Simulation summary

formula; space group; case; theory; remark; ¹⁷O A-tensor eigenvalue of smallest magnitude [MHz]; ¹⁷O principal hyperfine coupling constant (middle by magnitude) [MHz]; ¹⁷O principal hyperfine coupling constant (largest in magnitude) [MHz]; core correction A1c to the ¹⁷O Fermi-contact hyperfine coupling [MHz]
alpha-aluminum oxide; R-3c, rhombohedral; complex formed by a C-for-Al substitution and a C-for-O substitution, charge 0, spin 1/2, about C1 symmetry, nucleus: O with 1 C at 1.36 Å and 3 Al at 1.93 to 2.23 Å, 2.36 Å from the atom with the most spin; HSE06; -; -9.70; -11.8; -26.1; 2.79
InGaZnO4; P2/m; Tc on Ga's site, Ga and Zn ordered in rows, charge 0, spin 2, about Cs symmetry, nucleus: O with 2 Zn at 1.94 to 1.95 Å, 1 Ga at 2.02 Å and 1 Tc at 2.20 Å, 2.2 Å from the atom with the most spin; HSE06; -; -17.6; -21.3; -27.1; 3.83
low quartz (silica); -; complex formed by a S-for-O substitution and a Sn-for-Si substitution, charge +3, spin 1/2, about C1 symmetry, nucleus: O with 2 Si at 1.61 to 1.62 Å, 2.97 Å from the atom with the most spin; HSE06; -; -7.79; -7.81; -19.0; 2.70
monoclinic zirconium dioxide; P21/c, monoclinic; complex formed by a Hf-for-Zr substitution and a N-for-O substitution, charge 0, spin 1/2, on the O site with 3 Zr at a mean 2.09 Å, about C1 symmetry, nucleus: O with 3 Zr at 2.17 to 2.27 Å and 1 Hf at 2.24 Å, 2.96 Å from the atom with the most spin; HSE06; this charge is never the stable one; -2.67; -2.70; -9.79; 1.70
monoclinic hafnia; P21/c, monoclinic; complex formed by a Mg-for-Hf substitution and a W-for-Hf substitution, charge +1, spin 1/2, about C1 symmetry, nucleus: O with 1 Mg at 2.16 Å and 2 Hf at 2.17 to 2.24 Å, with the most spin; HSE06; this charge is never the stable one; 83.0; 83.8; -302; 109
cubic yttria; -; Sn-for-Y substitution, charge -2, spin 1/2, on the Y site with 6 O at a mean 2.28 Å, about C3 symmetry, nucleus: O with 4 Y at 2.25 to 2.32 Å, 5.57 Å from the atom with the most spin, mean of 3 alike; HSE06; this charge is never the stable one; -1.82; -1.83; -3.07; 0.24
periclase (magnesium oxide); -; complex formed by a Sc-for-Mg substitution and a Mg-site vacancy, charge +2, spin 3/2, about C2v symmetry, nucleus: O with 6 Mg at 2.09 to 2.13 Å, 5.12 Å from the atom with the most spin, mean of 2 alike; HSE06; -; 1.10; 1.14; -4.34; 1.48
beta-gallium(III) oxide; C2/m, monoclinic; complex formed by a Hf-for-Ga substitution and a Li-for-Ga substitution, charge +1, spin 1, on the Ga site with 4 O at a mean 1.84 Å and the Ga site with 6 O at a mean 2.00 Å, about C1 symmetry, nucleus: O with 2 Ga at 1.89 to 2.01 Å and 1 Li at 1.93 Å, 2.99 Å from the atom with the most spin; HSE06; -; 33.9; 34.6; -157; 54.5
wurtzite ZnO; P63mc; Cu on Zn's site next to S on O's site, charge +2, spin 1/2, about C1 symmetry, nucleus: O with 1 S at 1.65 Å and 2 Zn at 2.06 to 2.07 Å, 2.7 Å from the atom with the most spin; HSE06; -; 3.62; 5.88; -7.27; 2.04
disilicon dinitride oxide (Si2N2O); Cmc21, orthorhombic; Mn-for-Si substitution, charge 0, spin 3/2, about C1 symmetry, nucleus: O with 1 Si at 1.62 Å and 1 Mn at 1.77 Å, 1.77 Å from the atom with the most spin; HSE06; -; 0.12; -3.72; -15.5; 3.35
rutile germania; P42/mnm, tetragonal; Co-for-Ge substitution, charge 0, spin 1/2, about D2h symmetry, nucleus: O with 2 Ge at 1.86 to 1.91 Å and 1 Co at 1.87 Å, 1.87 Å from the atom with the most spin, mean of 4 alike; HSE06; -; -1.25; 11.8; -14.0; -1.23
rutile (titanium dioxide); -; Os-for-Ti substitution, charge -1, spin 1/2, about C2h symmetry, nucleus: O with 2 Ti at 1.94 to 1.95 Å and 1 Os at 2.00 Å, 2.0 Å from the atom with the most spin, mean of 2 alike; HSE06; -; 6.87; -8.13; 8.33; 3.37
HfZrO4; Pc; C on O's site next to C on O's site, polar orthorhombic phase, Hf and Zr in alternate (001) planes, charge -1, spin 1/2, on the O site with 2 Hf and 2 Zr at a mean 2.19 Å and the O site with 2 Hf and 2 Zr at a mean 2.19 Å, about C1 symmetry, nucleus: O with 2 Hf at 2.12 to 2.23 Å and 2 Zr at 2.17 to 2.24 Å, 2.85 Å from the atom with the most spin; HSE06; this charge is never the stable one; -4.42; -4.55; -9.21; 0.98
4H-silicon carbide; -; complex formed by a Sc-for-Si substitution and an O interstitial, 4H polytype, charge +1, spin 1, on the quasi-cubic site of Si, about C1 symmetry, nucleus: O with 1 C at 1.37 Å, 1 Si at 1.68 Å and 1 Sc at 2.03 Å, part of the defect, 1.37 Å from the atom with the most spin; HSE06; the ground state is unsure; 1.90; -2.04; -18.3; 5.29
bixbyite indium(III) oxide; -; complex formed by a Mo-for-In substitution and a F interstitial, charge +1, spin 1/2, on the In site with 6 O at a mean 2.19 Å, about C1 symmetry, nucleus: O with 1 Mo at 1.94 Å and 3 In at 2.27 to 2.31 Å, 1.94 Å from the atom with the most spin; HSE06; -; 5.24; 7.96; -16.6; 3.60
tetragonal STO; I4/mcm, tetragonal; Os-for-Ti substitution, charge 0, spin 1, about C1 symmetry, nucleus: O with 1 Ti at 1.93 Å, 1 Os at 2.00 Å and 4 Sr at 2.72 to 2.81 Å, 2.0 Å from the atom with the most spin; HSE06; some of the distortion may be the host's own; 2.24; 4.07; -6.84; 2.38
zircon-type hafnium silicate; -; complex formed by a F-for-O substitution and an O-site vacancy, charge 0, spin 1/2, about Cs symmetry, nucleus: O with 1 Si at 1.63 Å and 2 Hf at 2.12 to 2.25 Å, 3.03 Å from the atom with the most spin, mean of 2 alike; HSE06; this charge is never the stable one; -22.2; -22.5; -41.0; 4.61